According to ωB97X-D3(BJ), the gas-phase insertion ScCp2Cl + SiH2 → Sc(SiH2Cl)Cp2 (remark: the bond is only partly broken in the product) has a Sc-Cl distance (broken bond, in the product) of 2.62 Å, a Sc-Cl Mayer bond order (broken bond, in the product) of 0.47, a Sc-Si distance (new bond in the product) of 2.63 Å, a Sc-Si Mayer bond order (new bond in the product) of 0.70, a Si-Cl distance (new bond in the product) of 2.22 Å and a Si-Cl Mayer bond order (new bond in the product) of 0.75.